Computed values

oxyapatite Sr$_{10}$O(PO$_4$)$_6$ by r²SCAN => density 4.02 g/cm³, energy above competing phases 16 meV/atom, cohesive energy 5.80 eV/atom